* R-3 CrBr3(0001) on Fm-3m Mg2Ge(110): r2SCAN+rVV10 with HSE06 band edges valence offset (film less substrate) -2.28 eV, conduction offset (film less substrate) 0.30 eV
* CdSnP2(101) [I-42d] covered by CdSiAs2(101) [I-42d]: r2SCAN+rVV10 (remark: not checked against measurements) valence offset (film less substrate) 0.16 eV, conduction offset (film less substrate) 0.44 eV
* GaSb(110) [F-43m] covered by CuGaTe2(110) [I-42d]: r2SCAN+rVV10 with dielectric-dependent hybrid r2SCAN band edges valence offset (film less substrate) -0.26 eV
* TiPtGe(110) [F-43m] covered by ZnTe(110) [F-43m]: r2SCAN+rVV10 with HSE06 band edges valence offset (film less substrate) -0.87 eV, conduction offset (film less substrate) -0.34 eV
* SiGe(110) [F-43m] covered by Si(110) [Fd-3m]: r2SCAN+rVV10 with HSE06 band edges (remark: not checked against measurements) valence offset (film less substrate) -0.48 eV, conduction offset (film less substrate) -0.38 eV [experiment: the interface of Si with Si0.5Ge0.5: valence band offset = 240 meV (Si0.5Ge0.5's edge is the higher, film, strained, on Si0.75Ge0.25 buffer, error 60 meV, in situ x-ray photoemission), conduction band offset = 185 meV (Si0.5Ge0.5's edge is the higher, film, 298 K, strain-symmetrized superlattice, I-V transport)]
* SrMg2N2(0001) [P-3m1] covered by KDyS2(0001) [R-3m]: r2SCAN+rVV10 with HSE06 band edges (remark: 4f levels left out) valence offset (film less substrate) 0.45 eV, conduction offset (film less substrate) 0.66 eV
* I-42d AgAlSe2(103) on I-42d CuGaTe2(103): r2SCAN+rVV10 (remark: not checked against measurements) valence offset (film less substrate) -1.21 eV, conduction offset (film less substrate) -0.05 eV
* Ca4As2O(001) [I4/mmm] covered by AcBr3(11-20) [P63/m]: r2SCAN+rVV10 with HSE06 band edges valence offset (film less substrate) -3.28 eV, conduction offset (film less substrate) -0.21 eV
* CaSnO3(0001) [R-3] covered by CaMg2Sb2(0001) [P-3m1]: r2SCAN+rVV10 with HSE06 band edges valence offset (film less substrate) 4.69 eV, conduction offset (film less substrate) 1.06 eV
* Si3N4(10-10) [P31c] covered by SrN2O6(110) [Pa-3]: r2SCAN+rVV10 with HSE06 band edges valence offset (film less substrate) -2.08 eV, conduction offset (film less substrate) -2.44 eV
* Gd3NbO7(010) [Cmcm] covered by HfO2(010) [Pbca]: r2SCAN+rVV10 with HSE06 band edges (remark: 4f levels left out) valence offset (film less substrate) -2.30 eV, conduction offset (film less substrate) -0.55 eV
* MgGeAs2(110) [I-42d] covered by AlAs(110) [F-43m]: r2SCAN+rVV10 (remark: not checked against measurements) valence offset (film less substrate) -0.22 eV, conduction offset (film less substrate) 0.24 eV
* GeAsSe(001) [Pnna] covered by HfO2(110) [Fm-3m]: r2SCAN+rVV10 with HSE06 band edges valence offset (film less substrate) -0.91 eV, conduction offset (film less substrate) 2.25 eV
* Pmc21 ScAlN2(110) [wurtzite (10-10)] on P4/nmm PbClF(001): r2SCAN+rVV10 with HSE06 band edges valence offset (film less substrate) 0.95 eV
* AlGaAs2(100) [P-4m2] [zincblende (110)] covered by AlP(110) [F-43m], lattice match 3: r2SCAN+rVV10 (remark: this method missed its lab check) valence offset (film less substrate) -0.83 eV, conduction offset (film less substrate) -0.33 eV
* AgGaTe2(110) [I-42d] covered by CuInTe2(110) [I-42d]: r2SCAN+rVV10 with dielectric-dependent hybrid r2SCAN band edges (remark: not checked against measurements) valence offset (film less substrate) 0.26 eV, conduction offset (film less substrate) -0.12 eV